compound, symmetry, theory, a [Å], b-axis lattice constant [Å], length of lattice vector c [Å], density ρ [g/cm^3], average nearest-neighbor distance [Å], lattice angle β of the conventional cell [°]
In₂MnZr₂S₆, "C2/m, no. 12", PBEsol, 6.259, 10.88, 7.577, 4.415, 2.620, 106.1